formula & symmetry & method & bulk modulus [GPa] \\
\hline
GeSiW & I4mm, #107 & DFT (PBE) & 198 \\